Computed values

When LaO4ScSr (I4mm) is calculated with r²SCAN, the nearest neighbours (Sc–O) is 2.02 Å, the nearest neighbours (La–O) is 2.30 Å and the nearest neighbours (Sr–O) is 2.36 Å.
When YAgSnCl6 (P-31c) is calculated with r2SCAN+rVV10, the nearest neighbours (Y–Cl) is 2.64 Å, the nearest neighbours (Ag–Cl) is 2.73 Å and the nearest neighbours (Sn–Cl) is 2.83 Å.
We ran r2SCAN+rVV10 on C13H13N3O2S (P-1) and found that its nearest neighbours (C–H) is 1.08 Å, its nearest neighbours (C–O) is 1.21 Å, its nearest neighbours (C–N) is 1.33 Å, its nearest neighbours (C–C) is 1.39 Å and its nearest neighbours (C–S) is 1.75 Å.
When AsBa3Br2 (Immm) is calculated with r2SCAN+rVV10, the nearest neighbours (Ba–As) is 3.20 Å and the nearest neighbours (Ba–Br) is 3.31 Å.